Simulation summary

transition-state theory on optB88-vdW//r²SCAN+rVV10 predicts that the reaction O-H* + MoCl5 → O-MoCl4* + HCl at a full inhibitor layer of bis(dimethylamino)dimethylsilane (bound by SiMe2(NMe2)2 + H* → SiC4H12N* + C2H7N; 2.0 per nm²), less one molecule per cell, on a-MoO3 with 4.1 OH/nm² (Mo native oxide model) (cell footprint 1.46 nm², gas pressure set to 10 Pa) (remark: not checked against measurements; from a constrained structure, not a true saddle; one patch of a glass that a learned potential made; the reference layer relaxed to a lower form; the top may be a constrained point on the way into the layer; with estimated vibrations) has a log10 of the net rate per site in s⁻¹, ignoring competing reactions (250 °C) of 4.1, a log10 of the net rate per site in s⁻¹, ignoring competing reactions (400 °C) of 4.1 and a log10 of the net rate per site in s⁻¹, ignoring competing reactions (550 °C) of 4.0. transition-state theory on r²SCAN+rVV10 gives the reaction C3H7O* + H2 → iPrOH + H* at a full inhibitor layer of isopropanol (bound by iPrOH → C3H7O* + ½ H2; 4.0 per nm²) on clean W(110) (cell footprint 1.48 nm², gas pressure set to 10 Pa) (remark: this method missed its lab check on layers' densities and losses; a barrierless path may exist; a higher saddle may lie on the way; the loss may only thin the layer) a log10 of the net rate per site in s⁻¹, ignoring competing reactions (150 °C) of -8.8, a log10 of the net rate per site in s⁻¹, ignoring competing reactions (250 °C) of -4.2, a log10 of the net rate per site in s⁻¹, ignoring competing reactions (350 °C) of -1.3 and a log10 of the net rate per site in s⁻¹, ignoring competing reactions (450 °C) of 0.4. transition-state theory on rev-vdW-DF2//r²SCAN+rVV10 gives the reaction SiH2(NEt2)2 → C8H21N2Si* + H* (by C-H scission; SiH2(NEt2)2 = bis(diethylamino)silane) at a full inhibitor layer of butanethiol (bound by BuSH → C4H9S* + ½ H2; 6.1 per nm²), less one molecule per cell, on clean Cu(111) (cell footprint 1.48 nm², gas pressure set to 10 Pa) (remark: not checked against measurements; an unconfirmed saddle; assumes that the H is carried off; with estimated vibrations) a log10 of the net rate per site in s⁻¹, ignoring competing reactions (150 °C) of -24.6, a log10 of the net rate per site in s⁻¹, ignoring competing reactions (250 °C) of -20.4 and a log10 of the net rate per site in s⁻¹, ignoring competing reactions (350 °C) of -17.6. transition-state theory on ωB97M-V//r²SCAN+rVV10 predicts that the reaction O-H* + Ru(tmm)(CO)3 → O-Ru(CO)3(tmm·H)* (Ru(tmm)(CO)3 = tricarbonyl(trimethylenemethane)ruthenium) at a full inhibitor layer of (3-aminopropyl)triethoxysilane (bound by APTES + H* → SiC7H18NO2* + C2H6O; 0.7 per nm²) on methylated a-SiO2 slab modeling SiOCH, bearing 2.8 Si-CH3 groups and 1.4 OH groups per nm² (cell footprint 1.45 nm², gas pressure set to 10 Pa) (remark: not checked against measurements; one patch of a glass that a learned potential made; the product can fall back, so it assumes a further step that takes 1 s; the slab may have a lower form; with estimated vibrations) has a log10 of the net rate per site in s⁻¹, ignoring competing reactions (150 °C) of -14.0, a log10 of the net rate per site in s⁻¹, ignoring competing reactions (250 °C) of -12.4 and a log10 of the net rate per site in s⁻¹, ignoring competing reactions (350 °C) of -12.6.